Computed values

Compound; System; Method; Bader charge of N (ground state) [e]; Bader charge of N (with the core hole, counting its charge) [e]; Adsorbate's gain of Bader electrons with the core hole (which overstates the charge transfer)
clean Cu(111); N atom (bonded to 2 H and C, and to Cu of the surface) of intact adsorbed aniline, 1.14 nm⁻² coverage; r2SCAN on r2SCAN+rVV10 geometries; -1.27; -1.32; 0.49